monoclinic Ga$_{7}$P$_{4}$AsSb$_{2}$ (#8), neutral point defect As$_\text{Sb}$ (site 2 of 2), relative to the pure elements, supercell of 28 atoms by SevenNet-l3i5 (machine-learned potential) => formation enthalpy -0.58 eV
orthorhombic SrYAgSTe$_{2}$ (010) surface (#63), t$_{film}$ = 21.4 Å by PBEsol => surface energy γ 0.60 J/m^2